Computed values

Crystal; Case; Theory; Remark; Result
silanol-terminated α-quartz SiO2(0001) slab (geminal SiOH: 9.7 nm⁻²); "Cl atom (bonded to B; one of 3 alike) of intact adsorbed BCl3, surface coverage 0.70 nm⁻²"; HSE06 ΔSCF on r²SCAN+rVV10 geometries; not checked against measurements; Cl 2p3/2 core-level shift with respect to B-bound Cl in gaseous BCl3 -2.03 eV
bare (111)-oriented iridium surface; Cl atom (bonded to Al, and to Ir of the surface) of intact adsorbed AlMe2Cl, surface coverage 0.98 nm⁻²; PBEsol ΔSCF on r²SCAN+rVV10 geometries; "not checked against measurements; partly dissociated, with a bond stretched by over 18%"; core-level Cl 2p3/2 binding-energy shift (relative to Cl bonded to Al in gaseous AlMe2Cl, after adding the adsorbate-free surface's work function) -1.20 eV
beta-Si3N4 (0001) (clean surface); Cl atom (bonded to Si of the surface) of reacted SiH2Cl2 (split into ClH2Si (on N and Si) and Cl (on Si)), surface coverage 0.67 nm⁻²; r²SCAN ΔSCF on r²SCAN+rVV10 geometries; "not checked against measurements; the surface is metastable, as it has a lower form; other products may be lower"; "Cl 2p3/2 core-level shift with respect to Si-bound Cl in gaseous SiH2Cl2 -1.30 eV; initial-state term of ΔE_B(Cl 2p3/2) relative to Cl attached to Si in SiH2Cl2 gas 0.10 eV; Cl 2p3/2 BE shift due to final-state effects, referenced to Cl bound to Si in SiH2Cl2 vapor -1.40 eV"
bare (110)-oriented molybdenum surface; "Cl atom (bonded to 3 Mo of the surface; one of 2 alike) of reacted BCl3 (split into BCl (on Mo) and 2 × Cl (on Mo)), surface coverage 0.89 nm⁻²"; PBEsol ΔSCF on r²SCAN+rVV10 geometries; "not checked against measurements; other products may be lower"; Cl 2p3/2 XPS chemical shift referenced to Cl bonded to B in the free BCl3 molecule after addition of the adsorbate-free surface's work function -2.68 eV
Ru(0001)-p(2×2)-O (θ = 1/4, hcp sites); "Cl atom (in C3H7ClSi; bonded to Si, and to Ru of the surface) of reacted Si(nPr)Cl3 (split into C3H7ClSi (on O and Ru) and 2 × Cl (on Ru)), surface coverage 0.99 nm⁻²"; r²SCAN ΔSCF on r²SCAN+rVV10 geometries; "not checked against measurements; other products may be lower"; "core-level Cl 2p3/2 binding-energy shift (relative to Cl bonded to Si in gaseous Si(nPr)Cl3, after adding the adsorbate-free surface's work function) -2.24 eV; initial-state part of the Cl 2p3/2 shift (relative to Cl bonded to Si in gaseous Si(nPr)Cl3, after adding the adsorbate-free surface's work function) 0.59 eV; final-state (screening) part of the Cl 2p3/2 shift (relative to Cl bonded to Si in gaseous Si(nPr)Cl3, after adding the adsorbate-free surface's work function) -2.83 eV"
bare monoclinic-phase HfO2 (-111) substrate; "Cl atom (bonded to Si; Cl-Si 2.12 Å) of intact adsorbed SiCl4, surface coverage 0.76 nm⁻²"; r²SCAN ΔSCF on r²SCAN+rVV10 geometries; "not checked against measurements; at best metastable, as a reacted form is lower"; "Cl 2p3/2 core-level shift with respect to Si-bound Cl in gaseous SiCl4 -2.94 eV; initial-state term of ΔE_B(Cl 2p3/2) relative to Cl attached to Si in SiCl4 gas -1.70 eV; Cl 2p3/2 BE shift due to final-state effects, referenced to Cl bound to Si in SiCl4 vapor -1.24 eV"
silicon (100) surface (2×1) whose dimers each carry one hydrogen atom and one OH group, with all the groups on the same side of the row; Cl atom (bonded to Si of the surface) of reacted ClF3 (split into Cl (on Si) and 3 × F (on Si)), surface coverage 0.85 nm⁻²; r²SCAN ΔSCF on r²SCAN+rVV10 geometries; "not checked against measurements; other products may be lower"; "Cl 2p3/2 XPS peak shift in binding energy, referenced to Cl with 3 bonded F neighbours in ClF3 vapour -8.57 eV; initial-state contribution to the Cl 2p3/2 core-level shift relative to Cl bonded to 3 F in gas-phase ClF3 -6.43 eV; Cl 2p3/2 final-state shift (screening part only) vs. Cl bonded to 3 F in ClF3(g) -2.14 eV"
bare (110)-oriented tungsten surface; "Cl atom (in Cl2MoO; bonded to Mo, and to W of the surface) of the adsorbed product of the step MoO2Cl2 → MoOCl2* + O*, surface coverage 0.88 nm⁻²"; PBEsol ΔSCF on r²SCAN+rVV10 geometries; "not checked against measurements; the product may have lower forms"; Cl 2p3/2 XPS chemical shift referenced to Cl bonded to Mo in the free MoO2Cl2 molecule after addition of the adsorbate-free surface's work function -2.94 eV
amorphous InGaZnO4 with 6.9 OH per nm²; "Cl atom (in Cl2HOZr; bonded to Zr; accepting an H bond from O; one of 2 alike) of the adsorbed product of the step O-ZrCl3* + H2O → O-ZrCl2(OH)* + HCl (earlier: ZrCl4 binds at O-H and loses Cl as HCl), coverage 0.86 per nm²"; HSE06 ΔSCF on r²SCAN+rVV10 geometries; "not checked against measurements; one small patch, and a learned potential made the glass; the surface is metastable, as it has a lower form; the product may have lower forms"; Cl 2p3/2 core-level shift with respect to Zr-bound Cl in gaseous ZrCl4 -3.08 eV
bare α-Al2O3(0001); "Cl atom (in Cl3Sn; bonded to Sn, and to Al of the surface; one of 3 alike) of reacted SnCl4 (split into Cl3Sn (on Al and O) and Cl (on Al)), coverage 0.73 per nm²"; PBEsol ΔSCF on r²SCAN+rVV10 geometries; "not checked against measurements; other products may be lower; less sure, as electrons probably drifted into a level that the hole pulls down"; Cl 2p3/2 core-level shift with respect to Sn-bound Cl in gaseous SnCl4 -0.61 eV
CoSi2(111) (bare, Si-Co-Si termination); Cl atom (bonded to Al, and to Si of the surface) of intact adsorbed AlMe2Cl, surface coverage 0.91 nm⁻²; r²SCAN ΔSCF on r²SCAN+rVV10 geometries; "not checked against measurements; at best metastable, as a reacted form is lower"; "core-level Cl 2p3/2 binding-energy shift (relative to Cl bonded to Al in gaseous AlMe2Cl, after adding the adsorbate-free surface's work function) -1.20 eV; initial-state part of the Cl 2p3/2 shift (relative to Cl bonded to Al in gaseous AlMe2Cl, after adding the adsorbate-free surface's work function) 1.75 eV; final-state (screening) part of the Cl 2p3/2 shift (relative to Cl bonded to Al in gaseous AlMe2Cl, after adding the adsorbate-free surface's work function) -2.95 eV"
bare Cu(111); "Cl atom (bonded to 3 Cu of the surface; one of 2 alike) of reacted SO2Cl2 (split into O2S (on Cu) and 2 × Cl (on Cu)), coverage 1.14 per nm²"; PBEsol ΔSCF on r²SCAN+rVV10 geometries; "not checked against measurements; other products may be lower"; Cl 2p3/2 XPS chemical shift referenced to Cl bonded to S in the free SO2Cl2 molecule after addition of the adsorbate-free surface's work function -3.93 eV
clean NiSi(010) surface (indexed in Pnma with b as the shortest axis); Cl atom (bonded to Si, and to Si of the surface) of intact adsorbed SiMeCl3, surface coverage 0.89 nm⁻²; RPBE ΔSCF on r²SCAN+rVV10 geometries; "not checked against measurements; the thin slab distorts; the surface is metastable, as it has a lower form; at best metastable, as a reacted form is lower"; core-level Cl 2p3/2 binding-energy shift (relative to Cl bonded to Si in gaseous SiMeCl3, after adding the adsorbate-free surface's work function) -1.95 eV